- zinc-blende Si0.5Ge0.5, Ga(Si)–V(Si) center, atomically ordered alloy, net magnetization 0 μB/cell (q = +1), 1 μB/cell (q = 0): HSE06 (remark: the same atoms are lower as another defect) mass-weighted lattice relaxation ΔQ between the +1 and 0 charge states 3.08 amu^½ Å, ΔR_max between charge states +1 and 0 0.25 Å
- gas-phase dissociative ionization e⁻ + GeMe3F → GeMe2F⁺ + CH3 + 2 e⁻: ωB97M-V//ωB97X-D3(BJ) (remark: not checked against measurements) 0 K thermochemical limit for the reaction 10.46 eV
- bare α-Al2O3 (0001) substrate, surface O atom (bonded to 3 Al, and to Hf of the adsorbate; 0.2 Å below the adsorbate-free surface's top heavy atom; one of 2 alike) beside the adsorbed product of the step HfCl4 → HfCl3* + Cl*, surface concentration Γ = 0.73 nm⁻²: r2SCAN ΔSCF on r2SCAN+rVV10 geometries (remark: its lab check passed, but had no case like this; the product may have lower forms) O 1s BE (vs. E_vac of the adsorbate-free surface, one-point calibration to experiment) 536.13 eV, binding energy offset of the oxygen 1s photoemission peak from the substrate's own peak 0.79 eV, initial-state contribution to the O 1s core-level shift relative to the substrate peak 0.76 eV, final-state (screening) contribution to the O 1s binding energy shift from the substrate line 0.03 eV
- tetragonal WSi2 (space group I4/mmm), vacancy-assisted Ta migration, substitutional on the W site, paired with V_W: optB86b-vdW on r2SCAN geometries (remark: not checked against measurements; may not be converged with the cell's size; a structure wasn't relaxed in its final electronic state) binding energy of the solute–vacancy pair (positive values mean binding) 0.02 eV
- Al/Ta co-doped tetragonal Hf0.5Zr0.5O2 (P42/nmc) with 12.5% Al and 12.5% Ta on the cation sites, zero pressure, one Hf12Zr12Al4Ta4O64 SQS: r2SCAN+rVV10 (remark: the tetragonal cell is distorted, and is tetragonal only on average) Q_Bader(Al), mean 2.59 e, Q_Bader(Hf), mean 2.72 e, Q_Bader(Zr), mean 2.69 e, Q_Bader(Ta), mean 3.03 e, Q_Bader(O), mean -1.37 e
- 2-atom Pd cluster on bare NiSi(010), in the setting Pnma, whose b is the shortest axis, most stable isomer identified, with any surface reaction: r2SCAN+rVV10 (remark: this method missed its lab check; may include a change of the surface itself; it reacts with the surface, and a lower structure may well be missing; this method wrongly makes the bulk metal magnetic; the thin slab distorts; the surface is metastable, as it has a lower form) energy per atom relative to the bulk metal -0.92 eV
- amorphous indium-gallium oxide (3:1 In:Ga), O atom (bonded to 3 In and 1 Ga; 2.73 Å from the defect) at an O vacancy (charge 0; the missing O was bonded to 2 In and 2 Ga; nearest metals Ga at 1.8 Å, In at 1.9 Å, Ga at 2.2 Å, In at 2.7 Å and Ga at 3.3 Å): r²SCAN (remark: not checked against measurements; a learned potential made the glass; it may ionize in a larger cell; with the core hole its sign may differ) initial-state chemical shift of the O 1s binding energy from its mean in the defect-free film 0.21 eV, initial-state O 1s core-level shift (CLS) from the same atom's binding energy in the pristine structure 0.20 eV
- amorphous SiO2 with 4.1 OH per nm², reaction O-H* + Ru(tmm)(CO)3 → O-Ru(CO)3(tmm·H)* (Ru(tmm)(CO)3 = tricarbonyl(trimethylenemethane)ruthenium) at a full inhibitor layer of 1,3-dimethylimidazol-2-ylidene (bound by IMe + H* → C5H9N2*; 0.7 per nm²), 1.45 nm² cell, gas at 10 Pa: transition-state theory on rev-vdW-DF2//r2SCAN+rVV10 (remark: not checked against measurements; one patch of a glass that a learned potential made; the slab has a lower form; with estimated vibrations) activation energy for reaction out of the adsorbed state from the Arrhenius equation at 250 °C 1.22 eV, log10 of the surface reaction rate constant relative to the adsorbed state, k in s⁻¹, T = 250 °C 0.2, log10 of the reverse rate constant in s⁻¹ at 250 °C 4.0, log10(r_fwd / s⁻¹) per site at 250 °C, reverse reaction neglected -8.1
- WN (space group Pm-3m), Au on N's site: r²SCAN (remark: not checked against measurements) dissolution energy of Au with bulk Au and N2 as reference states 5.51 eV
- Cu3Au-type VIr3, (110) single crystal, transport along [001], fully diffuse surface scattering (p = 0): r2SCAN + a Boltzmann size-effect model (remark: not checked against measurements; its bulk resistivity comes from a calculation that missed its lab check) resistivity of a 5 nm wide square wire at 295 K 33.4 μΩ·cm, resistivity of a 10 nm wide square wire at 295 K 21.9 μΩ·cm, resistivity of a 20 nm wide square wire at 295 K 16.2 μΩ·cm
- low-density amorphous InGaZnO4 (5.24 g/cm³), O atom (bonded to 1 In, 1 Ga and 1 Zn; 3.99 Å from the defect) at an O vacancy (charge 0; the missing O was bonded to 1 In, 1 Ga and 1 Zn; nearest metals Ga at 1.5 Å, Zn at 1.7 Å, In at 2.3 Å, Zn at 3.0 Å and Zn at 3.2 Å): HSE06 on r2SCAN geometries (remark: such values missed their lab check; a learned potential made the glass; the structure isn't a minimum in HSE06) NQCC C_Q for ¹⁷O 3.96 MHz
- reactant complex of the gas-phase reaction Hf(N(CH3)2)4 + Si(NH2)4 → Hf(NHSi(NH2)3)(N(CH3)2)3 + HN(CH3)2, singlet; second reactant: a molecular model of an amino group; surface modeled: silicon nitride: ωB97M-V//ωB97X-D3(BJ) (remark: not checked against measurements) relative enthalpy at 298 K (vs. separated reactants) -79.3 kJ mol⁻¹
- gaseous Sc(SiH3)Cl, name: chloro(silyl)scandium: ωB97M-V//ωB97X-D3(BJ) (remark: not checked against measurements; spin-contaminated) adiabatic electron affinity E_ea 1.47 eV
- gas-phase protolysis TiCpCl3 + HCOOH → Ti(HCOO)CpCl2 + HCl: ωB97M-V//ωB97X-D3(BJ) (remark: this method missed its lab check on activation energies) enthalpy of the singlet transition state relative to the separated reactants at 298 K 24.9 kJ mol⁻¹
- tetragonal LuPd2Si2 (space group I4/mmm): r2SCAN with spin–orbit coupling + Boltzmann transport (remark: the same calculation in r2SCAN missed its lab check) phonon-limited electrical resistivity along a at 295 K 22.8 μΩ·cm, ρ_ph along the c axis at 295 K 9.61 μΩ·cm, phonon-limited electrical resistivity at 295 K, averaged over directions 15.6 μΩ·cm
- contact between (111)-oriented fcc Cu and (0001)-oriented hcp Ru with an interlayer of 6.8 Cl atoms per nm², bottom layer named first, 13:12 surface-cell coincidence, residual strain ≤ 1.4%, close-packed rows at 16° to those of the preceding crystal: PBEsol + Landauer transport (remark: the same calculation in r2SCAN missed its lab check on sharp joins of pure metals; an idealized interface) resistance-area product 2.48 fΩ m², mean probability of electron backscattering into the lower Cu for incidence from that side 72.0 %, ⟨R⟩ for electrons impinging from the top Ru lead 81.9 %, G/A (Landauer) 0.3105 ×10¹⁵ S/m²